Task: estimate the PBE result for Mg2AsBr (R3m).
Answer: bulk elastic modulus 21 GPa

Task: estimate the PBE+D3(BJ) result for WSTe (R3m) (under 1 GPa).
Answer: atomic volume 20.2 Å³/atom

Task: estimate the PBE+D2 result for InB5P6 (Amm2).
Answer: DOS within ~0.4 eV of EF 0.094 states/eV per atom

Q: What does PET-OMat-S (machine-learned potential) give for Ru6WTa (P4/mmm)?
A: The lowest q = 0 optical phonon frequency ν_opt (minus sign if imaginary) is 103.1 cm^-1.

Task: estimate the PBE result for NiTi2VSi4 (Pm).
Answer: calculated band gap Eg 0.00 eV

Task: estimate the LDA result for beta-TaNO (P21/c).
Answer: formation energy per atom -2.34 eV per atom

Task: estimate the SevenNet-0 (machine-learned potential) result for CoMnZr12Te4 (P-62m) ((0001) plane strained biaxially by +3%, remaining dimensions unchanged).
Answer: energy relative to the unstrained structure 25.11 meV per atom and mean in-plane normal stress in the tension-positive convention 5.908 GPa

Q: What does PBEsol give for α-quartz SiO2 (P3121) (-2.4% biaxial strain in the (0001) plane)?
A: The lowest q = 0 optical phonon frequency ν_opt (minus sign if imaginary) is 130.7 cm^-1, the direction-averaged optical dielectric constant is 2.545, the n∞ (orientational average) is 1.595 and the linear birefringence (e-ray index minus o-ray index) is 0.019.
Experiment gives unstrained SiO2 (quartz (amethyst), P3121) a size of the birefringence of 0.009 (single crystal). Experiment gives unstrained SiO2 (α-quartz, P3121) an electronic permittivity of 2.4 and a refractive index of 1.5442 (at 589.2 nm).

Task: estimate the PBE result for FeNd10MgSb4 (I422).
Answer: unit cell dimension a 12.39 angstrom and length of lattice vector c 6.226 angstrom

Task: estimate the PBE result for GeTeO4 (Cmmm).
Answer: atomic volume 12.2 Å³/atom

Q: What does rigid-ion Morse (force field) give for SnTi3O8 (C2/m) (+2.4% (001) biaxial strain)?
A: The energy relative to the unstrained structure is 14.30 meV per atom and the mean in-plane normal stress in the tension-positive convention is 8.563 GPa.

Task: estimate the PBE result for ScAlN2 (P4/mmm) (+2% biaxial strain in the (110) plane, other dimensions held) (remark: doubtful).
Answer: direction-averaged optical dielectric constant 9.246